Calculations on La8Ga6AlTl [Fmm2] with r²SCAN yield an electronic DOS in a window of about ±0.4 eV centered on the Fermi energy of 0.911 states/eV per atom. Calculations on Co₂Ni₃Al₃ [P4/mmm, No. 123] with PET-OMat-S (machine-learned potential) yield a compression modulus of 162 GPa. Calculations on Ta₂WS₂Se₄ [P3m1, No. 156] with r2SCAN+rVV10 yield an atomic volume of 21.5 Å^3/atom. Calculations on TiMo₇ [Cmmm, No. 65] ((100) plane strained biaxially by -3%) with DFT-LDA yield an electronic DOS in a window of about ±0.2 eV centered on the Fermi energy of 0.706 states/eV per atom. Calculations on U₂Ir₂Ga [P4/mbm, No. 127] with DFT-LDA (remark: doubtful) yield a formation energy from the elements of -0.35 eV/atom. Measurements on GeTe (R3m) at ambient pressure find a refractive index of 6 (polycrystal, 298 K, zero-frequency limit, electronic part only). Calculations on orthorhombic GeTe (4 GPa) with mBEEF yield a power reflection coefficient at 589 nm of 79.78 %, a refractive index n (λ = 193 nm) of 1.909 and a k at 193 nm of 1.831. With GGA-PBEsol, we obtain for Cs2ZnI4 [P21/m] (on the lattice of Cs2CdI4) a mean nearest-neighbour distance of 2.960 angstrom and a mean bond length between the Zn site and its 4 nearest neighbours of 2.610 angstrom. With GGA-PBEsol, we obtain for Rb₂LiBiF₆ [Fm3̄m, No. 225] a formation energy from the elements of -2.66 eV/atom.